r²SCAN+U gives nickel fluoride [No. 60] an electron density-of-states effective mass of 7.2 m₀, a Nc at room temperature of 4.9e+20 cm^-3, a gap to the next-higher conduction band in the same spin channel of 0.00 eV, a hole mass of 5.8 m₀, a density-of-states mass md* for holes of 12 m₀ and an effective density of states in the valence band at room temperature of 1e+21 cm^-3. DFT-r2SCAN predicts that Ag2CaGa2 [No. 139] has a Re(ε) at 633 nm of -11 and an imaginary dielectric function ε2(633 nm) of 12. r²SCAN+rVV10 predicts that BaAu6Bi2 [Immm] has a Re(ε) at 633 nm of -2.5 and an imaginary dielectric function ε2(633 nm) of 24. Experimentally, K2S (Fm-3m) has a formation enthalpy of -92 kcal/mol. r²SCAN+rVV10 gives antifluorite potassium sulfide an E_f of -1.27 eV per atom. r²SCAN shifted to the HSE06 gap predicts that AgIn2LiS4 [No. 82] has a refractive index perpendicular to the c axis at 589 nm of 2.47 and a refractive index n in the crystallographic c direction at λ = 589 nm of 2.46. DFT-r2SCAN predicts that Au8AlSn2 [C2/m] has a 5d-projected local density of states at the Fermi level per eV per gold atom of 0.10, a 3p-projected local density of states at the Fermi level per eV per aluminum atom of 0.39, a 5s-projected local density of states at the Fermi level per eV per tin atom of 0.11 and a 5p-projected local density of states at the Fermi level per eV per tin atom of 0.53. r²SCAN with spin–orbit coupling gives O2Sb2Sr2Te3 [No. 12] a bandgap (r2SCAN, SOC included) of 0.33 eV. DFT-r2SCAN predicts that Au3Cd [I4/mmm] (remark: metallic, and in good metals electrons carry most of the heat) has a ratio of bulk to shear moduli (K/G) of 5.31, a longitudinal sound velocity of 3.19 km/s, a transverse acoustic velocity of 1.24 km/s, a mean sound velocity vm of 1.40 km/s, a Debye temperature TD of 159 K and a κ_min of 0.46 W/m-K. DFT-r2SCAN predicts that AlLi3O5Si [No. 33] has a m*h,∥c of 4.6 m₀, an a-axis hole mass mh,a of 6.7 m₀ and an effective hole mass parallel to b of 33 m₀. DFT-r2SCAN gives Al2PtZn [No. 63] a bulk modulus B of 105 GPa. DFT-HSE06 gives Br6Cr2Tl [No. 162] a calculated smallest direct band-gap energy Eg,dir of 0.20 eV. DFT-r2SCAN gives Au6GeSr [No. 166] a mean Bader charge on strontium atoms of 1.55 e, a mean Bader charge on gold atoms of -0.36 e and a mean Bader charge on germanium atoms of 0.64 e.